Computed values

CaCu2Se2 (P-3m1) by vdW-DF-C09 => reciprocal of the direction-averaged inverse hole effective mass 0.290 m0
Cd2HgS2Se (Imm2) by r²SCAN => reciprocal of the direction-averaged inverse hole effective mass 0.217 m0
ScSn2TaO6 (Amm2) by GGA-PBEsol => reciprocal of the direction-averaged inverse hole effective mass 0.547 m0, shear modulus (VRH average) 43.06 GPa, VRH-averaged elastic modulus E 114.6 GPa, Poisson's ratio (Voigt–Reuss–Hill average) 0.331, aggregate compressional wave velocity VP 5.001 km s⁻¹
CsRbInGaO4 (I-4) by GGA-PBEsol => reciprocal of the direction-averaged inverse hole effective mass 2.042 m0, shear modulus (VRH average) 19.30 GPa, VRH-averaged elastic modulus E 51.95 GPa, elastic stiffness c11 114.7 GPa, elastic stiffness c12 36.11 GPa, elastic stiffness c13 47.88 GPa
MgZn4SSe4 (R3m) by GAM => reciprocal of the direction-averaged inverse hole effective mass 0.349 m0
Pb3Zn3Se5Te (P3m1) by r²SCAN+rVV10 => reciprocal of the direction-averaged inverse hole effective mass 0.369 m0
Ba2Al3GaTe8 (P-42m) by HISS (remark: doubtful) => reciprocal of the direction-averaged inverse hole effective mass 0.482 m0
Cs2RbKCl3F (Pm) by PBEsol+D3(BJ) (remark: doubtful) => reciprocal of the direction-averaged inverse hole effective mass 3.402 m0
Na2Al2Po3Te (Fmm2) by r²SCAN (remark: doubtful) => reciprocal of the direction-averaged inverse hole effective mass 0.444 m0
ZnAl4P4S (R3m) by vdW-DF2 => reciprocal of the direction-averaged inverse hole effective mass 0.433 m0
Ba4SiGeS4Se4 (Pm) by BEEF-vdW => reciprocal of the direction-averaged inverse hole effective mass 0.874 m0, energy of mixing ΔE_mix (reference states: Ba2SiS2Se2 and Ba2GeS2Se2, both in space group P21/m) 0.759 meV per atom
ordered In0.2Ga0.8N (Imm2) by HLE16 (remark: doubtful) => reciprocal of the direction-averaged inverse hole effective mass 0.566 m0